Calculations on the second transition state of Sc-O bond rupture in ScF2(H2O)-OSc(OH)2(H2O), modelling Sc2O3, by H2O2(aq) keeping its O-O bond (3 further explicit waters, etchant at 1 mol/L, a path on which the metal first binds the new group; at this point: H transfer) with B3LYP-D4/C-PCM yield a Sc–O distance to the leaving group of 2.103 Å and a magnitude of the unstable-mode frequency of 544 cm⁻¹.